Calculated properties

Formula & Symmetry & Method & Computed conduction band minimum relative to the small hole polaron level, with any spin-orbit correction to E$_{g}$ [eV] \\
\hline
cubic ordered Mg$_{0.75}$Cd$_{0.25}$S & P-43m & derived from HSE06, and from the study of self-trapping (r2SCAN+rVV10, with the carrier's self-interaction removed), with any spin-orbit correction & 2.65 \\
α-quartz GeO2 & P3121 & derived from HSE06, and from the study of self-trapping (r2SCAN+rVV10, with the carrier's self-interaction removed), with any spin-orbit correction & 3.33 \\
cubic BaO$_{24}$Sr$_{7}$Ti$_{8}$ & Pm-3m & derived from HSE06, and from the study of self-trapping (r2SCAN, with the carrier's self-interaction removed), with any spin-orbit correction & 2.37 \\
Ag2MoO4 & P-1 & derived from HSE06, and from the study of self-trapping (r2SCAN, with the carrier's self-interaction removed), with any spin-orbit correction & 2.18 \\